DFT results

r2SCAN+rVV10 run on tetragonal PbZr0.5Ti0.5O3(001) thin film (space group P4mm) with copper (001) top and bottom electrodes shorted together, 16 cation planes thick, ending in (Zr,Ti)O2 below and PbO above, ordered alloy, fcc Cu strained to fit the film, single domain, polarized toward the top interface (remark: not checked against measurements) finished: out-of-plane polarization in the film's middle as a share of the bulk's = 97 %